DFT results

crystal, case, functional, remark, result
SiCl2F2 adsorbed on the (131) surface of C54-phase TiSi2 with mixed Si/Ti termination (lattice parameters a < b < c), -, rev-vdW-DF2, -, closest F(ads)–Ti(surf) contact 2.25 Å; max. F-Si bond length (adsorbate) 1.62 Å; max. Si-Cl bond length (adsorbate) 2.02 Å
HF adsorbate on the clean (0001) surface of titanium, "coverage 0.84 per nm², reacted: split into F (on Ti) and H (on Ti), 1 F-H bond opened", rev-vdW-DF2, the program warned about an electronic state, shortest bond length between an F atom of the adsorbate and an Ti atom of the surface 2.08 Å